Computed values

Nb2WCN2 (P3m1) (+0.8% uniaxial strain along [0001]) was studied in GGA-PBE, where its density of states within about 0.2 eV of the Fermi level equals 0.175 states/eV per atom, its energy relative to the unstrained cell equals 1.437 meV/atom and its uniaxial stress, positive in tension equals 5.686 GPa. Within r2SCAN+rVV10, NiPtGeSi (#6) (biaxially strained by +3% in the (100) plane, cell otherwise fixed) is found to have a density of states within about 0.2 eV of the Fermi level of 0.288 states/eV per atom. Within DFT-LDA, Fe4Mn (#166) (remark: doubtful) is found to have a density of states within about 0.2 eV of the Fermi level of 1.572 states/eV per atom. Within DFT-LDA, MoAs (#109) (lattice fixed to that of NbAs) is found to have a density of states within about 0.2 eV of the Fermi level of 0.757 states/eV per atom, a mean Fermi velocity of 3.318 10⁵ m/s, a shear modulus (Hill average) of 78.85 GPa, a Young's modulus (Hill average) of 200.9 GPa, an elastic constant C11 of 244.3 GPa and an elastic constant C12 of 117.4 GPa. HfTaC2 (R-3m) was studied in r²SCAN, where its density of states within about 0.2 eV of the Fermi level equals 0.262 states/eV per atom and its mean Fermi velocity equals 7.920 10⁵ m/s. AgCo (#194) was studied in GGA-PBE, where its density of states within about 0.2 eV of the Fermi level equals 0.883 states/eV per atom, its mean Fermi velocity equals 3.826 10⁵ m/s, its spin polarisation near the Fermi level equals -66.66 % and its largest spin moment on one atom equals 1.799 μB. Pd (#225) was studied in RPBE, where its density of states within about 0.2 eV of the Fermi level equals 2.239 states/eV per atom and its mean Fermi velocity equals 2.787 10⁵ m/s. RuCo (P-3m1) (on the lattice of RuRh) was studied in GGA-PBE, where its density of states within about 0.2 eV of the Fermi level equals 1.219 states/eV per atom, its mean Fermi velocity equals 3.288 10⁵ m/s, its spin polarisation near the Fermi level equals -22.37 %, its largest spin moment on one atom equals 1.740 μB, its Drude plasma energy (mean over directions) equals 5.812 eV and its Drude plasma energy (in the basal plane) equals 5.801 eV. Ni2MnCoFe4 (#123) was studied in PW91, where its density of states within about 0.2 eV of the Fermi level equals 1.259 states/eV per atom, its spin polarisation near the Fermi level equals -44.78 % and its largest spin moment on one atom equals 2.690 μB. Within GGA-PBEsol, cubic perovskite BiKO3 is found to have a density of states within about 0.2 eV of the Fermi level of 0.373 states/eV per atom, a shear modulus (Hill average) of 71.11 GPa, a Young's modulus (Hill average) of 170.7 GPa, an elastic constant C11 of 245.3 GPa, an elastic constant C12 of 19.61 GPa and an elastic constant C44 of 51.74 GPa. Within GGA-PBEsol, InAlPSb (R3m) is found to have a density of states within about 0.2 eV of the Fermi level of 0.082 states/eV per atom. Within GGA-PBE, Ni4SiGe3 (Pm) (at 6 GPa) is found to have a density of states within about 0.2 eV of the Fermi level of 0.308 states/eV per atom. Within GGA-PBEsol, C15 Cu2Mg (biaxially strained by -2.25% in the (111) plane, cell otherwise fixed) is found to have a density of states within about 0.2 eV of the Fermi level of 0.403 states/eV per atom and a mean in-plane stress, positive in tension of -6.362 GPa. rhombohedral Bi (R-3m) was studied in GGA-PBE (remark: doubtful: the k-mesh, or the interpolation on it, may be too coarse), where its density of states within about 0.2 eV of the Fermi level equals 0.053 states/eV per atom. ReSSe (P-6m2) was studied in revPBE, where its density of states within about 0.2 eV of the Fermi level equals 0.851 states/eV per atom. Within BLYP, Ge2Si3C3Sn2 (#160) (remark: doubtful: the k-mesh, or the interpolation on it, may be too coarse) is found to have a density of states within about 0.2 eV of the Fermi level of 0.078 states/eV per atom. Sr2CrHfO6 (Fm-3m) was studied in r2SCAN+rVV10, where its density of states within about 0.2 eV of the Fermi level equals 0.397 states/eV per atom, its spin polarisation near the Fermi level equals 100 % and its largest spin moment on one atom equals 2.062 μB. BiTiScLaO6 (#6) (P = 4 GPa) was studied in GGA-PBEsol (remark: doubtful), where its density of states within about 0.2 eV of the Fermi level equals 0.043 states/eV per atom. Within GGA-PBE, RhSr2O2S2 (#139) is found to have a density of states within about 0.2 eV of the Fermi level of 0.711 states/eV per atom, a spin polarisation near the Fermi level of -51.55 % and a largest spin moment on one atom of 0.607 μB. Within WC, SiSn (#164) is found to have a density of states within about 0.2 eV of the Fermi level of 0.301 states/eV per atom. Within revPBE, Al2Zn (#139) (P = 4 GPa) is found to have a density of states within about 0.2 eV of the Fermi level of 0.366 states/eV per atom and a mean Fermi velocity of 12.80 10⁵ m/s. Within GGA-PBEsol, TiCdH3F3 (#47) is found to have a density of states within about 0.2 eV of the Fermi level of 0.125 states/eV per atom, a spin polarisation near the Fermi level of 61.25 % and a largest spin moment on one atom of 0.325 μB. Sn2AuCu2Pd (#107) was studied in RPBE, where its density of states within about 0.2 eV of the Fermi level equals 0.293 states/eV per atom. Within DFT-LDA, Ti2Hf2CN3 (#25) is found to have a density of states within about 0.2 eV of the Fermi level of 0.372 states/eV per atom.